{"formula": "YLuS3", "sg": "No. 63", "xc": "r2SCAN meta-GGA", "theoretical bandgap energy [eV]": 1.08}
{"formula": "ZnGaSnSb3", "sg": "No. 44", "case": "(100) surface, 8.8 Å thick film", "xc": "HSE06 hybrid DFT", "theoretical bandgap energy [eV]": 0.00}
{"formula": "TaMo3Se8", "sg": "No. 6", "xc": "rVV10", "theoretical bandgap energy [eV]": 0.00}
{"formula": "chromia", "sg": "No. 71", "case": "(010) surface, 3.9 Å thick film", "xc": "HSE06 hybrid DFT", "remark": "not the ground state", "theoretical bandgap energy [eV]": 2.97, "measured": "bulk Cr2O3 (R-3c): band gap 3.4 eV"}
{"formula": "Hf2CrSi2", "sg": "No. 127", "case": "(100) surface, 16.0 Å thick film", "xc": "DFT-LDA", "theoretical bandgap energy [eV]": 0.00}
{"formula": "Fe3Sn", "case": "(10-10)-cut slab, around 9 Å in thickness", "xc": "BLYP", "theoretical bandgap energy [eV]": 0.00}
{"formula": "SrPd2InSn", "case": "(100)-cut slab, thickness t ≈ 9 Å (ordered-cell indices), Si substitution at the outermost Sn sites", "xc": "vdW-DF2", "theoretical bandgap energy [eV]": 0.00}
{"formula": "Ag2RuBr6", "sg": "No. 148", "case": "two-dimensional crystal, 2 monolayers", "xc": "HISS", "theoretical bandgap energy [eV]": 1.55}